crystal; system; theory; remark; Bader charge of the kicked Si (before the kick) [e]; mean Bader charge of the Si bonded to it (before the kick) [e]
H-passivated Si(111) (one H per top-layer Si) after substitution of Br for H at 2.6 nm⁻²; recoil ejection of SiBr from the surface, SiBr recoiling as a unit along the outward normal, bound to the surface by 3 Si–Si bonds, its Si initially 2.25 Å below the uppermost atom, 1.15 nm² supercell at 0 K; r2SCAN; Bader's method divides the host's own bonds unreliably; 0.55; 0.02